* an O vacancy in amorphous InGaZnO4, 168-atom sample no. 5: HSE06 hybrid DFT (remark: a learned potential made the glass; not checked against measurements; the RPA puts such levels lower in energy; corrected for the glass's own relaxation) Ec − E(+2/0), lowest-energy site for each charge state -0.17 eV
* diamond cubic silicon, Ag_Si, total magnetic moment 1 μB for q = 0 and 2 μB for q = -1: DD-r2SCAN (remark: the spin is unsure; such values missed their lab check) FWHM at 0 K of the luminescence from electron capture by a centre of charge 0 0.06 eV, luminescence band width at 0 K for capture of a hole by the defect with charge -1 0.07 eV